Compound, Space group, System, Functional, Remark, Result, experiment
trigonal Ba₆PdCu, No. 163, "(10-10)-oriented surface, terminated by a half layer of Ba₄Pd₂ over Ba₄Cu", r²SCAN, -, surface energy γ 0.43 J m⁻², -
omega-phase Zr, -, "(10-11)-oriented surface, terminated by Zr over Zr and Zr", r²SCAN, -, surface energy γ 1.82 J m⁻², "Zr (α (hcp), P63/mmc): mean surface energy 1.9 J/m²"
tetragonal BaSe₃, No. 113, "fluorine replacing selenium, site 4e at 0.19 0.69 0.48, in the growth that favours it most", r²SCAN+rVV10 with HSE06 band edges, -, formation energy with the Fermi level at midgap 1.33 eV, -
tetragonal CuGa₂AsS₂, No. 119, "vacant sulfur site, in the growth that favours it most", r²SCAN with HSE06 band edges, -, formation energy E_f of the defect with charge 0 for a Fermi level at the top of the valence band 2.12 eV; formation energy E_f of the defect with charge -1 for a Fermi level at the top of the valence band 2.73 eV; formation energy E_f of the defect with charge -2 for a Fermi level at the top of the valence band 3.89 eV, -
hexagonal WAl₅, No. 182, "(11-20)-oriented surface, terminated by 3 Al over W₂Al₄", r²SCAN, -, surface energy γ 1.61 J m⁻², -
tetragonal SrWO₄, No. 125, "chlorine replacing oxygen, in the growth that favours it most", r²SCAN with HSE06 band edges, further charges may be stable, formation energy with the Fermi level at midgap 1.19 eV, -
HgCdTe2, P3m1, "In on Cd's site, in the growth that favours it most", r²SCAN+rVV10 with HSE06 band edges, -, formation energy with the Fermi level at midgap -0.13 eV, -
orthorhombic MnPt₃O₆, No. 65, "(100)-oriented surface, terminated by a half layer of O over a half layer of Pt, a half layer of O and MnPtO₂", r²SCAN, -, surface energy γ 1.68 J m⁻², -